Calculated properties

According to harmonic transition-state theory on rev-vdW-DF2, the reaction of adsorbed cyclo[CH(O)CH2CHCHCHCH] with adsorbed O to adsorbed cyclo[CCHCH2CH(O)CHCH] and OH on Ru(10-15) (remark: this method missed its lab check on barriers) has a log10 of the forward rate constant in s⁻¹ (200 °C, per site at unit coverages) of 0.4, a log10 of the forward rate constant in s⁻¹ (300 °C, per site at unit coverages) of 2.6, a log10 of the forward rate constant in s⁻¹ (400 °C, per site at unit coverages) of 4.1 and a log10 of the backward rate constant in s⁻¹ (300 °C, per site at unit coverages) of 6.0. At the harmonic transition-state theory on RPBE//rev-vdW-DF2 level, the reaction CH3OH* + Cl* → CH3O* + HCl* on the Mo(111) surface (remark: freeing the products takes more than this barrier; a lower minimum lies just before the saddle; no saddle was found on the path; a reactant or product has no intact minimum) shows a log10 of the forward rate constant in s⁻¹ (200 °C, per site at unit coverages) of 2.7, a log10 of the forward rate constant in s⁻¹ (300 °C, per site at unit coverages) of 4.8 and a log10 of the forward rate constant in s⁻¹ (400 °C, per site at unit coverages) of 6.3. According to harmonic transition-state theory on optB88-vdW//rev-vdW-DF2, the dissociation of cyclo[C(CCO)CCHCHCH]* into cyclo[C(C)CCHCHCH]* and CO* on Rh(211) (remark: the same calculation in rev-vdW-DF2 missed its lab check on barriers) has a log10 of the forward rate constant in s⁻¹ (200 °C) of 9.0, a log10 of the forward rate constant in s⁻¹ (300 °C) of 9.7, a log10 of the forward rate constant in s⁻¹ (400 °C) of 10.2 and a log10 of the backward rate constant in s⁻¹ (300 °C, per site at unit coverages) of 3.0.